Simulation summary

Q: What does r2SCAN meta-GGA give for K2NaAg3(CN)6 [No. 162]?
A: The mass density is 2.70 g cm⁻³, the E_compound − E_competing phases is 208 meV/atom and the E_coh per atom is 4.81 eV atom⁻¹.

Q: What does DFT (r2SCAN) give for SrCaFe2O4 [I-42m] (start: r²SCAN)?
A: The r²SCAN bandgap before the G₀W₀ correction is 1.08 eV.

Task: estimate the HSE06 hybrid DFT result for Li4H(NH2)3 [P1].
Answer: electronic contribution to the dielectric constant 2.56, wavenumber of the lowest optical phonon at the Γ point 166 cm^-1 and highest zone-centre vibrational frequency including the LO shift 3548 cm^-1

Q: What does r2SCAN meta-GGA give for the Cs-Ba-Ga-Sn compound CsBaGa2Sn2 [No. 194]?
A: The E_form is -0.5 eV atom⁻¹.